Relaxed structures from a DFT study of a Si vacancy near the interface of SiO2 on the polar faces of 4H-SiC (model 4)

They can include metastable forms and reference structures, such as a clean host or a free molecule. Learned potentials proposed many of the starting structures, and made any amorphous part.

A periodic cell (C92H8O62Si117), relaxed in r2SCAN:
279
Lattice="11.0972 0 0 -0.4268 11.089 0 -0.2095 -0.4619 25.8273" pbc="T T T"
C 9.995 9.124 0.454
C 8.881 4.113 0.645
C 2.46 8.36 0.613
C 1.698 0.551 0.705
C 9.746 1.115 0.721
C 6.719 1.922 0.691
C 0.756 3.332 0.715
C -0.064 6.272 0.743
C 7.162 9.967 0.684
C 4.191 10.682 0.737
C 3.789 2.586 0.842
C 5.918 4.711 0.816
C 2.95 5.532 0.781
C 8.023 6.996 0.798
C 5.09 7.728 0.832
Si 8.957 10.436 1.236
Si 6.334 0.168 1.267
Si 8.464 2.362 1.298
Si 10.586 4.562 1.341
Si 1.633 6.755 1.301
Si 9.757 7.532 1.293
Si 3.332 0.849 1.399
Si 0.358 1.584 1.367
Si 2.474 3.803 1.36
Si 7.624 5.286 1.384
Si 4.65 5.999 1.376
Si 6.798 8.238 1.389
Si 5.455 3.057 1.528
Si 3.93 9.02 1.551
C 6.358 0.134 3.202
C 8.48 2.351 3.214
C 10.609 4.564 3.236
C 1.671 6.797 3.201
C 9.768 7.525 3.207
C 8.919 10.463 3.172
C 3.375 0.86 3.28
C 0.368 1.61 3.25
C 2.496 3.817 3.26
C 7.632 5.293 3.271
C 4.664 6.022 3.271
C 6.787 8.26 3.27
C 5.489 3.066 3.359
C 3.83 8.995 3.357
C 0.824 9.742 3.38
Si 9.76 1.102 3.841
Si -0.053 6.301 3.842
Si 10.197 9.244 3.813
Si 7.219 9.991 3.847
Si 1.656 0.377 3.856
Si 6.792 1.839 3.892
Si 3.77 2.582 3.919
Si 0.787 3.33 3.874
Si 8.913 4.062 3.877
Si 5.937 4.801 3.92
Si 2.938 5.545 3.864
Si 8.076 7.027 3.874
Si 5.104 7.743 3.924
Si 2.088 8.505 3.869
Si 4.24 10.744 3.911
C 9.759 1.106 5.744
C -0.047 6.29 5.737
C 10.192 9.246 5.741
C 7.21 9.989 5.749
C 1.659 0.379 5.768
C 6.79 1.841 5.78
C 3.786 2.586 5.791
C 0.794 3.329 5.76
C 8.915 4.059 5.766
C 5.935 4.804 5.792
C 2.938 5.548 5.752
C 8.065 7.023 5.763
C 5.087 7.758 5.792
C 2.09 8.5 5.77
C 4.234 10.729 5.785
Si 8.066 0.613 6.408
Si 5.08 1.358 6.42
Si 2.075 2.105 6.402
Si 10.19 2.826 6.399
Si 7.215 3.567 6.415
Si 4.219 4.314 6.396
Si 1.227 5.054 6.377
Si 9.345 5.788 6.386
Si 6.361 6.527 6.415
Si 3.37 7.267 6.398
Si 0.374 8.016 6.38
Si 8.487 8.754 6.383
Si 5.512 9.492 6.411
Si 2.515 10.234 6.393
Si -0.479 10.97 6.379
C -0.052 -0.112 8.279
C 8.061 0.614 8.307
C 5.08 1.352 8.313
C 2.079 2.11 8.289
C 10.191 2.825 8.305
C 7.215 3.568 8.312
C 4.223 4.308 8.276
C 1.229 5.052 8.265
C 9.338 5.785 8.28
C 6.345 6.527 8.298
C 3.367 7.268 8.285
C 0.372 8.014 8.28
C 8.482 8.753 8.281
C 5.507 9.491 8.311
C 2.518 10.234 8.287
Si 1.661 0.385 8.897
Si 9.761 1.1 8.942
Si 6.786 1.846 8.947
Si 3.793 2.588 8.904
Si 0.798 3.34 8.921
Si 8.924 4.064 8.938
Si 5.923 4.797 8.916
Si 2.94 5.533 8.888
Si -0.05 6.277 8.89
Si 8.051 7.02 8.897
Si 5.069 7.767 8.926
Si 2.088 8.504 8.899
Si 10.187 9.257 8.898
Si 7.216 9.984 8.942
Si 4.221 10.715 8.944
C 1.666 0.397 10.769
C 6.785 1.847 10.845
C 3.796 2.58 10.774
C 0.796 3.346 10.819
C 8.927 4.068 10.845
C 5.914 4.79 10.799
C 2.942 5.518 10.755
C -0.047 6.275 10.765
C 8.043 7.018 10.767
C 5.062 7.768 10.821
C 2.087 8.5 10.778
C 10.19 9.261 10.78
C 7.214 9.985 10.847
C 9.753 1.096 10.851
C 4.217 10.709 10.851
Si 9.766 7.518 11.338
Si 3.37 0.884 11.44
Si 0.372 1.611 11.42
Si 2.527 3.791 11.421
Si 7.616 5.292 11.421
Si 4.63 6.031 11.402
Si 1.671 6.754 11.362
Si 6.781 8.256 11.439
Si 0.815 9.76 11.368
Si 6.357 0.123 11.488
Si 8.489 2.348 11.496
Si 5.475 3.063 11.45
Si 10.631 4.588 11.501
Si 3.766 8.98 11.489
Si 8.919 10.451 11.524
C 1.704 6.7 13.206
C 9.758 7.514 13.157
C 0.854 9.807 13.212
C 0.356 1.617 13.279
C 2.639 3.672 13.323
C 7.576 5.279 13.303
C 4.609 6.033 13.273
C 6.785 8.247 13.332
C 6.353 0.124 13.389
C 3.405 1.034 13.359
C 8.468 2.36 13.419
C 5.319 3.016 13.368
C 10.656 4.611 13.51
C 3.743 8.98 13.467
C 8.924 10.419 13.559
C 3.783 2.581 13.791
Si 8.105 7.017 13.83
Si 1.673 0.426 13.881
Si 5.821 4.777 13.902
Si 2.941 5.465 13.881
Si 0.009 6.482 13.947
Si 5.095 7.71 13.941
Si 1.91 8.43 13.941
Si 9.784 1.114 14.014
Si 6.735 1.863 14.016
Si 0.867 3.29 13.973
Si 8.867 4.113 14.026
Si 10.356 9.11 13.953
Si 4.192 10.761 13.981
Si 7.138 9.941 14.076
H 3.766 2.595 14.884
C 0.389 8.018 15.165
O 8.427 6.973 15.444
O 1.499 0.454 15.53
O 5.653 4.892 15.532
O 2.822 5.431 15.513
O 10.057 1.223 15.648
O 6.917 1.916 15.647
O 0.892 3.029 15.619
O 8.59 4.337 15.649
O 5.365 7.496 15.558
O 4.238 10.686 15.625
O 6.748 9.859 15.703
Si 0.473 1.549 16.188
H 0.391 8.075 16.246
Si 8.444 5.733 16.493
Si 5.602 6.197 16.517
Si 5.43 10.211 16.625
Si 2.889 5.493 17.122
Si 6.703 1.846 17.244
O 7.036 6.01 17.306
O 9.777 5.717 17.389
O 1.437 6.109 17.523
O 4.299 6.256 17.485
O 6.237 0.351 17.592
O 5.491 2.854 17.579
O 0.57 1.473 17.777
O 4.829 9.19 17.757
O 3.169 4.106 17.911
O 7.995 2.038 18.216
Si -0.035 6.196 18.22
O -0.383 7.747 18.557
Si 4.445 3.426 18.662
O 10.488 10.378 19.113
Si 0.225 0.87 19.232
Si 4.548 9.606 19.314
O 3.909 -0.275 19.483
O 3.729 2.279 19.5
O 0.043 5.205 19.52
Si -0.038 8.942 19.59
O 5.375 4.307 19.68
O 1.566 8.98 19.715
O 10.095 1.763 19.817
Si 8.477 1.969 19.78
O 5.934 9.976 19.998
O 1.564 0.926 20.143
Si 3.183 0.965 20.212
O 2.234 6.44 20.224
O 4.003 8.346 20.186
O 7.91 3.38 20.392
Si 2.499 8 20.602
O 7.912 0.762 20.721
Si 1.066 5.421 20.736
Si 6.427 3.887 20.857
O 8.241 9.289 20.916
O 10.562 8.484 21.062
Si 7.039 10.339 21.074
O 1.79 4.132 21.404
O 5.797 2.59 21.589
O 8.548 6.762 21.711
O 3.63 1.088 21.779
Si 9.139 8.271 21.78
O 6.53 5.137 21.877
O 0.34 6.147 21.991
O 2.091 8.195 22.176
Si 4.565 2.172 22.522
O 6.511 10.055 22.59
Si 7.482 6.105 22.745
O 3.797 3.538 22.938
Si 2.43 4.365 22.897
Si 1.317 7.005 22.983
O 2.556 5.954 23.287
O 6.621 7.368 23.389
O 9.178 8.592 23.37
Si 6.235 8.935 23.732
O 5.193 1.55 23.894
O 8.236 5.178 23.884
O 7.648 2.555 24.046
O 4.609 8.993 23.958
O 2.93 -0.38 24.134
O 0.947 1.41 24.082
O 10.122 3.271 24.092
O 1.491 3.895 24.097
O -0.026 10.034 24.13
O 0.299 7.452 24.153
Si 10.33 8.664 24.54
Si 8.651 3.736 24.577
Si 1.438 0.004 24.721
Si 0.466 2.827 24.692
Si 6.271 2.282 24.865
Si 3.499 9.695 24.871
O 6.977 9.498 25.056
O 5.743 3.843 25.225
O 2.383 8.342 25.229
H 9.559 0.675 25.449
H 2.778 5.071 25.518
H -0.275 5.791 25.477
H 7.776 6.548 25.536
H 3.632 2.124 25.576
H 4.824 7.284 25.566

A periodic cell (C92H8O62Si117), relaxed in r2SCAN:
279
Lattice="11.0972 0 0 -0.4268 11.089 0 -0.2095 -0.4619 25.8273" pbc="T T T"
C 8.884 4.136 0.638
C 9.707 1.167 0.693
C 6.694 1.903 0.711
C 0.741 3.334 0.742
C 10.371 9.276 0.655
C 7.238 9.988 0.702
C 4.163 10.677 0.73
C 1.543 0.27 0.809
C 3.715 2.533 0.836
C 5.918 4.694 0.792
C 2.947 5.511 0.788
C 0.001 6.323 0.762
C 8.104 7.067 0.779
C 5.111 7.719 0.756
O 2.354 8.264 0.885
Si 6.362 0.138 1.303
Si 8.446 2.385 1.31
Si 10.602 4.596 1.345
Si 7.636 5.328 1.35
Si 4.649 5.993 1.336
Si 1.716 6.779 1.347
Si 9.836 7.582 1.341
Si 9.076 10.501 1.304
Si 3.252 0.803 1.412
Si 0.303 1.56 1.379
Si 2.449 3.805 1.374
Si 6.808 8.263 1.355
Si 3.807 8.891 1.367
Si 5.41 3.04 1.518
C 0.232 10.245 1.569
C 0.685 9.824 3.047
C 6.324 0.137 3.207
C 8.446 2.368 3.217
C 10.579 4.585 3.237
C 7.606 5.311 3.244
C 4.639 6.027 3.24
C 1.638 6.787 3.223
C 9.755 7.548 3.235
C 6.76 8.271 3.242
C 3.783 9.001 3.224
C 8.867 10.488 3.21
C 3.321 0.85 3.276
C 0.325 1.639 3.254
C 5.45 3.068 3.346
C 2.469 3.821 3.265
Si 2.016 8.554 3.754
Si 10.152 9.283 3.847
Si 1.584 0.383 3.858
Si 9.724 1.118 3.854
Si 6.758 1.848 3.886
Si 3.733 2.581 3.912
Si 0.755 3.348 3.874
Si 8.883 4.081 3.868
Si 5.907 4.813 3.895
Si 2.914 5.554 3.863
Si -0.073 6.31 3.856
Si 8.047 7.043 3.86
Si 5.057 7.763 3.864
Si 7.182 9.996 3.85
Si 4.196 10.723 3.865
C 1.617 0.378 5.749
C 2.912 5.556 5.746
C -0.078 6.298 5.745
C 5.045 7.774 5.748
C 2.037 8.536 5.69
C 10.163 9.261 5.743
C 7.175 9.994 5.749
C 9.726 1.121 5.753
C 6.757 1.848 5.772
C 3.753 2.587 5.782
C 0.763 3.339 5.759
C 8.883 4.072 5.758
C 5.905 4.812 5.771
C 8.033 7.034 5.752
C 4.198 10.725 5.752
Si 11.009 -0.108 6.383
Si 8.033 0.619 6.403
Si 5.047 1.356 6.4
Si 2.041 2.107 6.389
Si 10.159 2.84 6.397
Si 7.184 3.577 6.403
Si 4.191 4.32 6.384
Si 1.2 5.063 6.374
Si 9.312 5.799 6.381
Si 6.322 6.541 6.388
Si 3.325 7.293 6.351
Si 0.347 8.029 6.363
Si 8.457 8.762 6.377
Si 5.475 9.497 6.391
Si 2.479 10.239 6.366
C 11.018 -0.105 8.278
C 8.034 0.619 8.303
C 5.053 1.352 8.298
C 2.052 2.112 8.277
C 10.164 2.834 8.303
C 7.188 3.574 8.303
C 4.198 4.312 8.265
C 1.204 5.057 8.26
C 9.31 5.793 8.275
C 6.314 6.535 8.279
C 3.335 7.28 8.253
C 0.35 8.022 8.267
C 8.456 8.758 8.275
C 5.478 9.495 8.296
C 2.49 10.238 8.267
Si 1.637 0.388 8.888
Si 9.735 1.107 8.936
Si 6.759 1.851 8.936
Si 3.768 2.59 8.891
Si 0.774 3.344 8.914
Si 8.897 4.072 8.932
Si 5.897 4.804 8.905
Si 2.916 5.542 8.87
Si -0.074 6.284 8.88
Si 8.022 7.026 8.887
Si 5.037 7.772 8.908
Si 2.064 8.511 8.884
Si 10.164 9.261 8.889
Si 7.188 9.986 8.931
Si 4.193 10.717 8.928
C 2.924 5.522 10.743
C 1.648 0.398 10.762
C 9.733 1.1 10.845
C 6.765 1.85 10.836
C 3.777 2.582 10.766
C 0.777 3.347 10.813
C 8.906 4.072 10.841
C 5.895 4.793 10.793
C -0.066 6.278 10.758
C 8.021 7.019 10.76
C 5.04 7.77 10.81
C 2.068 8.502 10.768
C 10.171 9.261 10.771
C 7.193 9.985 10.837
C 4.197 10.71 10.841
Si 9.745 7.519 11.331
Si 3.354 0.885 11.432
Si 0.354 1.613 11.412
Si 5.456 3.065 11.442
Si 2.51 3.794 11.411
Si 7.597 5.295 11.419
Si 4.609 6.033 11.395
Si 1.653 6.756 11.354
Si 6.76 8.255 11.43
Si 0.797 9.76 11.358
Si 6.338 0.125 11.476
Si 8.471 2.352 11.488
Si 10.613 4.59 11.493
Si 3.747 8.982 11.48
Si 8.902 10.452 11.51
C 1.692 6.698 13.201
C 9.743 7.512 13.152
C 0.841 9.802 13.203
C 0.344 1.614 13.273
C 2.625 3.67 13.317
C 7.562 5.278 13.307
C 4.592 6.03 13.271
C 6.772 8.244 13.326
C 6.343 0.124 13.378
C 3.396 1.031 13.356
C 8.458 2.362 13.415
C 5.307 3.013 13.364
C 10.644 4.609 13.508
C 3.731 8.98 13.465
C 8.916 10.419 13.539
C 3.769 2.578 13.786
Si 8.095 7.015 13.835
Si 1.662 0.421 13.87
Si 5.806 4.775 13.898
Si 2.924 5.459 13.882
Si -0.004 6.481 13.941
Si 5.081 7.707 13.937
Si 1.897 8.428 13.935
Si 10.344 9.107 13.943
Si 9.773 1.111 14.003
Si 6.728 1.861 14.007
Si 0.854 3.286 13.97
Si 8.858 4.114 14.028
Si 4.187 10.76 13.98
Si 7.138 9.941 14.051
H 3.752 2.595 14.879
C 0.377 8.014 15.16
O 1.491 0.441 15.522
O 5.635 4.883 15.53
O 2.796 5.408 15.519
O 8.434 6.968 15.452
O 10.046 1.209 15.641
O 6.931 1.904 15.641
O 0.88 3.015 15.619
O 5.354 7.489 15.555
O 4.267 10.687 15.628
O 8.603 4.343 15.659
O 6.785 9.867 15.684
Si 0.462 1.531 16.181
H 0.373 8.064 16.243
Si 8.441 5.734 16.509
Si 5.584 6.189 16.512
Si 5.478 10.217 16.608
Si 2.881 5.435 17.13
Si 6.758 1.839 17.241
O 7.019 6.006 17.304
O 9.745 5.719 17.463
O 4.277 6.232 17.482
O 6.283 0.346 17.599
O 5.566 2.863 17.598
O 1.412 5.991 17.568
O 4.933 9.162 17.731
O 0.562 1.435 17.772
O 3.208 4.049 17.915
O 8.063 2.026 18.206
Si -0.044 6.172 18.278
O -0.31 7.749 18.567
Si 4.49 3.388 18.671
Si 0.274 0.834 19.239
O -0.565 10.341 19.169
Si 4.722 9.522 19.305
O 3.817 2.201 19.494
O 4.11 -0.342 19.552
Si 0.051 8.917 19.623
O 5.382 4.261 19.729
O 0 5.275 19.655
O 1.661 8.986 19.726
O 10.143 1.725 19.847
Si 8.52 1.938 19.775
O 6.16 9.746 19.975
O 1.661 0.859 20.09
O 4.118 8.247 20.105
Si 3.281 0.881 20.199
O 2.253 6.434 20.224
O 7.913 3.321 20.419
Si 2.615 7.978 20.564
O 7.923 0.715 20.674
Si 1.085 5.468 20.824
Si 6.442 3.855 20.899
O -0.401 8.408 21.096
Si 7.159 10.285 21.097
O 8.458 9.352 21.19
O 1.818 4.155 21.441
O 5.805 2.595 21.7
O 8.602 6.744 21.708
O 3.679 0.995 21.784
O 6.563 5.14 21.872
Si 9.317 8.189 21.901
O 0.49 6.215 22.153
O 2.335 8.188 22.158
Si 4.561 2.087 22.567
O 6.529 10.079 22.585
Si 7.529 6.093 22.743
Si 2.45 4.34 22.945
O 3.725 3.379 23.047
Si 1.589 7.047 23.046
O 2.76 5.914 23.307
O 6.682 7.391 23.372
O 9.454 8.258 23.531
Si 6.327 8.955 23.737
O 5.187 1.39 23.941
O 8.258 5.138 23.87
O 4.683 9.113 23.966
O 7.63 2.516 24.052
O 10.11 3.163 24.098
O 1.404 3.984 24.095
O -0.091 10.114 24.083
O 2.45 10.621 24.147
O 1.115 1.451 24.217
O 0.809 7.673 24.308
Si 8.655 3.693 24.579
Si -0.505 8.65 24.645
Si 0.474 2.848 24.742
Si 1.405 -0.026 24.797
Si 3.806 10.145 24.786
Si 6.27 2.23 24.89
O 7.081 9.511 25.049
O 5.71 3.785 25.199
H 9.475 0.731 25.423
H 2.732 5.067 25.526
H -0.228 5.836 25.493
H 7.872 6.607 25.515
H 4.869 7.218 25.489
H 3.557 2.123 25.571

A periodic cell (C92H8O62Si117, charge -3, net moment 1 μB), relaxed in r2SCAN:
279
Lattice="11.0972 0 0 -0.4268 11.089 0 -0.2095 -0.4619 25.8273" pbc="T T T"
C 10.006 9.153 0.447
C 1.678 0.515 0.663
C 9.74 1.115 0.724
C 6.714 1.919 0.702
C 0.743 3.338 0.715
C 8.875 4.115 0.655
C 2.349 8.406 0.651
C 7.155 9.979 0.713
C 4.168 10.669 0.728
C 5.916 4.716 0.841
C 2.935 5.518 0.8
C -0.067 6.285 0.758
C 8.03 6.996 0.827
C 3.793 2.577 0.864
C 5.094 7.737 0.85
Si 8.967 10.415 1.215
Si 6.297 0.147 1.253
Si 0.391 1.548 1.325
Si 8.467 2.351 1.297
Si 10.595 4.577 1.333
Si 1.646 6.803 1.285
Si 9.769 7.578 1.266
Si 3.278 0.823 1.352
Si 2.472 3.795 1.353
Si 7.62 5.298 1.388
Si 4.634 6.011 1.372
Si 6.788 8.237 1.388
Si 5.441 3.057 1.531
Si 3.846 8.989 1.519
C 6.347 0.126 3.205
C 0.369 1.592 3.24
C 8.474 2.345 3.221
C 10.605 4.558 3.241
C 1.667 6.794 3.215
C 9.766 7.528 3.214
C 8.919 10.453 3.181
C 3.354 0.843 3.271
C 2.49 3.809 3.267
C 7.626 5.289 3.284
C 4.656 6.016 3.281
C 6.779 8.255 3.282
C 5.48 3.06 3.369
C 3.808 8.984 3.355
C 0.813 9.716 3.38
Si 1.635 0.305 3.833
Si 9.767 1.084 3.814
Si -0.053 6.307 3.821
Si 10.245 9.25 3.808
Si 7.223 9.988 3.832
Si 6.784 1.828 3.877
Si 3.751 2.556 3.899
Si 0.781 3.307 3.854
Si 8.911 4.057 3.865
Si 5.927 4.797 3.911
Si 2.922 5.546 3.852
Si 8.082 7.033 3.861
Si 5.084 7.749 3.908
Si 2.04 8.532 3.865
Si 4.216 10.728 3.88
C 9.756 1.099 5.748
C -0.053 6.286 5.745
C 1.653 0.383 5.786
C 6.784 1.834 5.785
C 3.779 2.577 5.795
C 0.789 3.322 5.764
C 8.911 4.054 5.772
C 5.929 4.798 5.8
C 2.934 5.54 5.762
C 8.059 7.018 5.774
C 5.079 7.751 5.799
C 2.095 8.482 5.799
C 10.168 9.236 5.771
C 7.201 9.983 5.758
C 4.223 10.721 5.785
Si 8.064 0.605 6.393
Si 5.07 1.347 6.403
Si 2.066 2.09 6.394
Si 10.188 2.817 6.384
Si 7.21 3.561 6.401
Si 4.21 4.304 6.383
Si 1.221 5.049 6.364
Si 9.342 5.786 6.374
Si 6.355 6.525 6.402
Si 3.361 7.264 6.396
Si 0.369 8.018 6.37
Si 8.484 8.751 6.382
Si 5.502 9.487 6.395
Si 2.5 10.225 6.379
Si 10.617 10.958 6.367
C -0.058 -0.116 8.291
C 8.057 0.608 8.313
C 5.076 1.346 8.317
C 2.076 2.11 8.301
C 10.187 2.821 8.311
C 7.211 3.562 8.316
C 4.22 4.301 8.281
C 1.225 5.048 8.271
C 9.333 5.781 8.287
C 6.342 6.521 8.305
C 3.368 7.257 8.302
C 0.367 8.008 8.293
C 8.469 8.745 8.299
C 5.5 9.486 8.317
C 2.513 10.229 8.297
Si 1.657 0.382 8.886
Si 9.758 1.094 8.932
Si 6.782 1.839 8.935
Si 3.789 2.582 8.895
Si 0.796 3.336 8.912
Si 8.921 4.06 8.927
Si 5.919 4.791 8.906
Si 2.938 5.526 8.88
Si -0.053 6.274 8.881
Si 8.046 7.016 8.892
Si 5.065 7.76 8.918
Si 2.085 8.498 8.887
Si 10.181 9.251 8.888
Si 7.208 9.977 8.934
Si 4.214 10.709 8.932
C 1.664 0.393 10.775
C 6.782 1.844 10.85
C 3.795 2.576 10.78
C 0.793 3.342 10.826
C 8.924 4.064 10.85
C 5.913 4.785 10.805
C 2.94 5.512 10.761
C -0.049 6.27 10.771
C 8.04 7.012 10.776
C 5.062 7.765 10.829
C 2.085 8.495 10.784
C 10.187 9.257 10.787
C 9.75 1.093 10.858
C 7.21 9.982 10.854
C 4.216 10.705 10.858
Si 9.764 7.514 11.335
Si 3.368 0.88 11.436
Si 0.37 1.607 11.416
Si 5.473 3.059 11.446
Si 2.526 3.787 11.417
Si 7.614 5.288 11.419
Si 4.628 6.027 11.398
Si 1.669 6.75 11.358
Si 6.779 8.253 11.436
Si 0.813 9.756 11.363
Si 6.354 0.12 11.485
Si 8.487 2.345 11.491
Si 10.629 4.584 11.493
Si 3.764 8.976 11.482
Si 8.917 10.448 11.515
C 1.704 6.697 13.209
C 9.758 7.511 13.161
C 0.853 9.804 13.216
C 0.355 1.613 13.283
C 2.638 3.67 13.326
C 7.576 5.276 13.31
C 4.609 6.03 13.277
C 6.786 8.245 13.338
C 6.352 0.123 13.395
C 3.405 1.031 13.363
C 8.469 2.358 13.424
C 5.319 3.013 13.373
C 10.655 4.608 13.517
C 3.743 8.977 13.474
C 8.924 10.417 13.567
C 3.782 2.577 13.797
Si 8.106 7.015 13.83
Si 1.672 0.422 13.878
Si 5.821 4.775 13.9
Si 2.94 5.463 13.878
Si 0.01 6.479 13.947
Si 5.095 7.708 13.939
Si 1.91 8.428 13.94
Si 9.785 1.111 14.013
Si 6.736 1.861 14.014
Si 0.867 3.288 13.969
Si 8.869 4.112 14.028
Si 10.356 9.107 13.953
Si 4.192 10.759 13.981
Si 7.139 9.94 14.076
H 3.765 2.593 14.89
C 0.389 8.015 15.167
O 8.43 6.973 15.449
O 1.5 0.452 15.532
O 5.655 4.891 15.535
O 2.828 5.432 15.514
O 6.924 1.918 15.648
O 0.895 3.029 15.619
O 5.368 7.496 15.56
O 4.241 10.688 15.629
O 10.059 1.224 15.651
O 8.6 4.34 15.658
O 6.751 9.862 15.708
Si 0.475 1.55 16.187
H 0.386 8.068 16.248
Si 8.452 5.736 16.5
Si 5.603 6.197 16.516
Si 5.434 10.217 16.63
Si 2.891 5.491 17.124
Si 6.718 1.853 17.245
O 7.037 6.011 17.308
O 9.776 5.725 17.412
O 1.432 6.087 17.519
O 4.299 6.262 17.484
O 6.241 0.362 17.591
O 5.513 2.869 17.579
O 0.576 1.482 17.774
O 4.841 9.197 17.763
O 3.188 4.104 17.902
O 8.015 2.038 18.209
Si -0.028 6.209 18.241
O -0.353 7.774 18.526
Si 4.462 3.432 18.668
O 10.507 10.387 19.102
Si 0.239 0.878 19.235
Si 4.571 9.609 19.33
O 3.936 -0.268 19.488
O 3.741 2.271 19.473
O 0.042 5.248 19.555
Si -0.018 8.951 19.593
O 5.386 4.318 19.679
O 1.586 8.999 19.713
O 10.106 1.772 19.81
Si 8.484 1.97 19.784
O 5.966 9.967 19.993
O 1.585 0.934 20.129
Si 3.205 0.97 20.223
O 2.24 6.466 20.2
O 4.016 8.348 20.18
O 7.908 3.381 20.38
Si 2.51 8.015 20.62
O 7.923 0.757 20.703
Si 1.08 5.465 20.774
Si 6.432 3.9 20.875
O 8.279 9.292 20.896
O 10.575 8.471 21.038
Si 7.07 10.327 21.086
O 1.806 4.16 21.398
O 5.789 2.603 21.581
O 8.559 6.771 21.701
O 3.648 1.103 21.773
Si 9.164 8.278 21.804
O 6.548 5.159 21.866
O 0.388 6.196 22.026
O 2.123 8.215 22.18
Si 4.571 2.183 22.548
O 6.555 10.064 22.59
Si 7.499 6.129 22.762
O 3.791 3.545 22.931
Si 2.426 4.381 22.916
Si 1.363 7.054 23.061
O 2.595 5.967 23.28
O 6.623 7.389 23.367
O 9.198 8.605 23.366
Si 6.23 8.957 23.756
O 5.211 1.563 23.894
O 8.24 5.179 23.875
O 4.619 9.051 23.912
O 0.962 1.434 24.036
O 7.64 2.571 24.047
O 2.931 -0.381 24.108
O 10.117 3.272 24.091
O 1.458 3.926 24.083
O -0.042 10.079 24.053
O 0.29 7.484 24.16
Si 8.655 3.738 24.599
Si 10.344 8.726 24.596
Si 1.44 0.012 24.733
Si 0.467 2.817 24.7
Si 6.275 2.29 24.895
Si 3.441 9.635 24.867
O 2.47 8.271 25.145
O 6.984 9.494 25.068
O 5.745 3.85 25.236
H 9.548 0.666 25.451
H 2.773 5.067 25.538
H -0.273 5.803 25.49
H 3.629 2.112 25.598
H 7.787 6.558 25.564
H 4.81 7.289 25.585
